Calculations on Mg on Ti's site next to N on O's site in anatase TiO2 in I41/amd with HSE06 (remark: Mg_Ti–N_O(+5) has rearranged away from the named sites; Mg_Ti–N_O(+5) may not be converged; the host may rearrange around N_O(+7); N_O(+7) may not be converged) yield a binding energy (energy released on pairing) for (Mg_Ti–N_O) (q = +5) from Mg_Ti (q = -2) + N_O (q = +7) of 2.68 eV.

With HSE06, we obtain for the N_O–Mg_Cu complex in cuprite Cu2O (remark: Mg_Cu–N_O(0) has rearranged away from the named sites; the host may rearrange around Mg_Cu(-1)) a binding energy (energy released on pairing) for EF at the CBM of 0.43 eV.